Tl₂HgIn₂Cl₆ [No. 2] by r2SCAN+rVV10 -> average Bader volume of Tl 29.4 Å3, average Bader volume of Hg 33.8 Å3, average Bader volume of In 19.5 Å3, average Bader volume of Cl 28.3 Å3